DFT-r2SCAN run on Rb2Tl2PtO6 in #12 finished: EFG Vzz (Rb) = -9.82 ×10²¹ V/m², EFG asymmetry parameter η at the Rb site = 0.14, magnitude of CQ(Rb) = 31.7 MHz, highest Rb NQR frequency = 15.9 MHz, EFG Vzz (Tl) = 22.7 ×10²¹ V/m², EFG asymmetry parameter η at the Tl site = 0.03
DFT-r2SCAN run on Sr2Pt5Ge3 in #72 finished: number of 5d electrons per platinum atom in filled states = 9.1, platinum 5d band centre (filled states only, Fermi level at zero) = -3.47 eV, number of 4s electrons per germanium atom in filled states = 1.5, germanium 4s band centre (filled states only, Fermi level at zero) = -9.21 eV, number of 4p electrons per germanium atom in filled states = 2.9, germanium 4p band centre (filled states only, Fermi level at zero) = -3.98 eV